First-principles data

Calculations on ordered Ga0.8Al0.2P0.2As0.8 (100) (Imm2) (d_slab = 4.0 Å) with r²SCAN (remark: doubtful: the k-points may have missed a band edge, or a crossing of bands) yield an electron affinity of 3.59 eV.
With GGA-PBE, we obtain for the (001) face of villiaumite (sodium fluoride) (d_slab = 6.8 Å) (remark: doubtful: it includes the strain energy of another functional's geometry) a surface energy of 0.19 J/m2.
Calculations on the (11-20) face of sodium bismuth telluride NaBiTe2 (R3m) (d_slab = 10.5 Å) with DFT-LDA yield an electron affinity of 4.28 eV.
With DFT-LDA, we obtain for ordered W0.2Mo0.8 (010) (Fmmm) (d_slab = 4.4 Å) a theoretical band gap of 0.00 eV.